At the AM05 level, Ca4Cl5F3 in P-43m (remark: doubtful: it includes the strain energy of another functional's geometry) shows an energy of mixing from CaF2 and CaCl2 in the Fm-3m structure of 173.0 meV/atom.